At the LAK level, Hg substituting for Al in RuAl2 in Fddd (1 in 16) (remark: doubtful: it includes the strain energy of another functional's geometry) shows a substitutional energy of 3.9 eV.
At the SevenNet-0 (machine-learned potential) level, substitutional Sn on the Sb site in Al₅As₄Sb in I4̄, #82 (1 of 4 replaced) shows a substitutional energy of 0.8 eV.
At the PBE level, O substituting for N in Ti3CN2 in P-3m1 (1 in 8) shows a substitutional energy of -1.7 eV.
According to PBEsol, substitutional Ge on the Si site in SrSi₂ in P4₁32, #213 (1 of 16 replaced) has a substitutional energy of -0.1 eV.
At the MACE-MPA-0 (machine-learned potential) level, substitutional Sb on the Ge site in SiGe in R3̄m, #166 (1 of 14 replaced) shows a substitutional energy of 0.6 eV.
According to PET-OMat-S (machine-learned potential), substitutional Zn on the Al site in Ba₂AlTaO₆ in P4/mmm, #123 (1 of 4 replaced) has a substitutional energy of 4.0 eV.
According to PBE, substitutional Sn on the Ga site (6-fold site) in GaAlGeO₅ in Pc, #7 (1 of 4 replaced) has a substitutional energy of 2.3 eV.
According to PET-OMAD-S (machine-learned potential), As substituting for Te in Te in P3121 (1 in 27) has a substitutional energy of 0.0 eV.
At the r2SCAN level, substitutional Zn on the Ag site in NaAgSc₂Te₂Se₂ in P4/mmm, #123 (1 of 4 replaced) (remark: doubtful: it includes the strain energy of another functional's geometry) shows a substitutional energy of -0.5 eV.
At the PBEsol level, substitutional P (site 2 of 4) in Si in P1̄, #2 (1 of 32 replaced) (remark: doubtful: it includes the strain energy of another functional's geometry) shows a substitutional energy of 0.4 eV.
According to PBE, Pb substituting for Ga in PtInGa in F-43m (1 in 8) has a substitutional energy of 0.7 eV.
According to PET-OMat-S (machine-learned potential), substitutional C on the N site (next to 4 Hf and 2 Zr) in HfZrN₂ in P1̄, #2 (1 of 16 replaced) has a substitutional energy of 1.4 eV.